* InP [F-43m], Mg_In substitutional defect at a 90° Shockley partial with P core, Burgers vector 1/6⟨112⟩, line along ⟨110⟩, glide plane (111), core structure: glide set, with the double-period reconstruction, one defect per 16.7 Å of line: r2SCAN (remark: this method missed its lab check in Si; includes the potential of a charged line, which depends on the cell) binding energy to the dislocation in charge state -1 (positive = attractive) 0.57 eV
* CSi [P6_3mc], Ni substituting for Si at the C-core basal-plane 90° Shockley partial, 4H polytype, Burgers vector 1/3⟨1-100⟩, line along ⟨11-20⟩, glide plane (0001), core structure: glide set, with the single-period reconstruction, one defect per 12.3 Å of line: dielectric-dependent r2SCAN hybrid on r2SCAN geometries (remark: the same calculation in r2SCAN missed its lab check in Si) dislocation binding energy with the Fermi level at the middle of the band gap, positive if attractive, defect charge -1 in the bulk and 0 at the dislocation core 0.72 eV
* AsGa [F-43m], Au_Ga at the perfect screw dislocation, Burgers vector 1/2⟨110⟩, line along ⟨110⟩, core structure: glide set, reconstructed with a double period, one defect per 16.0 Å of line: r2SCAN (remark: this method missed its lab check in Si) dislocation binding energy for a Fermi level 0.14 eV above the valence band maximum, positive if attractive 1.30 eV, dislocation binding energy for a Fermi level 0.79 eV above the valence band maximum, positive if attractive 0.82 eV
* Si [Fd-3m], interstitial Zn at the Frank partial of vacancy type, Burgers vector 1/3⟨111⟩, line along ⟨110⟩, fault plane (111), core structure: 5/7 ring, with every atom fourfold, one defect per 15.4 Å of line: r2SCAN (remark: this method missed its lab check) dislocation binding energy with the Fermi level at the middle of the band gap, positive if attractive, defect charge +1 in the bulk and 0 at the dislocation core 1.43 eV, binding energy to the dislocation in charge state +1 (positive = attractive) 1.19 eV, binding energy to the dislocation in charge state 0 (positive = attractive) 1.44 eV